trigonal WTaS2Se2 in No. 156; PBE+D3(BJ); density of states N(E) averaged over approximately E_F ± 0.2 eV 0.429 states/eV per atom
tetragonal CuBaTeF in No. 129; LDA; CBM effective mass 0.32 mₑ
Nd2NiO4 in I4/mmm, -1% biaxial strain in the (110) plane; rigid-ion Morse (force field); E(ε) − E(0) 2.395 meV per atom; mean in-plane stress (negative in compression) -2.782 GPa
trigonal In6SbAs5 in No. 156; GGA-PBE; volume 31.0 A^3/atom